According to r2SCAN+rVV10, without spin-orbit coupling, over all directions, CdI3Tl [Pnma] has an electron effective mass m* of 0.57 m_0. According to r2SCAN+rVV10, GaLiO2 [Pna2_1] has an electron effective mass m* of 0.42 m_0. At the HSE06 with spin-orbit coupling where it matters, over all directions level, double perovskite Ba2O6SbY shows an electron effective mass m* of 0.41 m_0. According to r2SCAN, without spin-orbit coupling, over all directions, AgGaOS [P2_1/c] has an electron effective mass m* of 0.32 m_0. According to r2SCAN, over all directions, BiInTe [Pnma] has an electron effective mass m* of 0.22 m_0. At the r2SCAN+rVV10 level, F6GaTl [R-3] shows an electron effective mass m* of 0.57 m_0. At the r2SCAN level, Ho2O2Se [P-3m1] shows an electron effective mass m* of 0.64 m_0. At the HSE06 with spin-orbit coupling where it matters, over all directions level, Cd2O3Zn [Cmc2_1] (carriers: electrons) shows an electron effective mass m* of 0.20 m_0. According to r2SCAN, without spin-orbit coupling, over all directions, IrSSb [Pca2_1] has an electron effective mass m* of 0.68 m_0. According to r2SCAN+rVV10, brownmillerite Ba2In2O5 has an electron effective mass m* of 0.29 m_0. According to r2SCAN, over all directions, PbAuO2 [P-1] has an electron effective mass m* of 0.42 m_0. At the HSE06 with spin-orbit coupling where it matters, over all directions level, AlGaO4Zn [Imma] shows an electron effective mass m* of 0.33 m_0.